Calculated properties

When the gas-phase ion-pair formation e⁻ + AlH(iBu) → Al(iBu)⁺ + H⁻ + e⁻ is calculated with B2GP-PLYP-D3(BJ)//ωB97X-D3(BJ) (remark: not checked against measurements), the E_th (thermochemical, 0 K) is 8.62 eV.

When the dissociative attachment process e + BiF4 → F⁻ + BiF3 in the gas phase is calculated with r²SCAN-D4//ωB97X-D3(BJ) (remark: not checked against measurements), the E_th (thermochemical, 0 K) is -2.02 eV.

We ran ωB97M-V//ωB97X-D3(BJ) on the dissociative attachment process e + SbCl2Br → Br⁻ + SbCl2 in the gas phase (remark: not checked against measurements) and found that its E_th (thermochemical, 0 K) is -0.54 eV.

We ran r²SCAN-D4//ωB97X-D3(BJ) on the process CrOCl2(g) + e⁻ → CrCl2(g) + O⁺(g) + 2e⁻ (remark: not checked against measurements) and found that its E_th (thermochemical, 0 K) is 18.94 eV.

We ran CCSD(T)//ωB97X-D3(BJ) on the gas-phase DEA channel AlF(NH2)2 + e⁻ → AlF(NH2) + NH2⁻ (remark: not checked against measurements) and found that its E_th (thermochemical, 0 K) is 3.89 eV.

We ran PBE0-D3(BJ)//ωB97X-D3(BJ) on the polar dissociation of an isolated BiBr2 molecule to BiBr⁺ and Br⁻ by electron impact (remark: not checked against measurements) and found that its E_th (thermochemical, 0 K) is 7.12 eV.

When the gas-phase dissociative ionization e⁻ + BCl(OtBu) → BCl + OtBu⁺ (rearranged) + 2 e⁻ is calculated with B2GP-PLYP-D3(BJ)//ωB97X-D3(BJ) (remark: not checked against measurements), the E_th (thermochemical, 0 K) is 10.18 eV.

When the dissociative attachment process e + CH2FI → I⁻ + CH2F in the gas phase is calculated with r²SCAN-D4//ωB97X-D3(BJ) (remark: not checked against measurements), the E_th (thermochemical, 0 K) is -0.85 eV.